Compound  System  Method  Remark  Maximum guest harmonic frequency in the frozen-host approximation [1/cm]  2nd highest guest harmonic frequency in the frozen-host approximation [1/cm]  3rd highest harmonic vibrational wavenumber of the guest in the rigid glass [1/cm]  4th highest guest harmonic frequency in the frozen-host approximation [1/cm]  5th highest guest harmonic frequency in the frozen-host approximation [1/cm]  6th highest guest harmonic frequency in the frozen-host approximation [1/cm]
OSG (SiCOH) with two methyl groups per three Si atoms (modeled as Si27C18O45H54)  one CO2 molecule, at one cell's lowest site, centred 2.65 Å from the nearest atom of the undisturbed glass, closest contact O to H 2.66 Å, at rest  r2SCAN+rVV10  the glass is a bond-switching model  2410  1350  640  630  160  100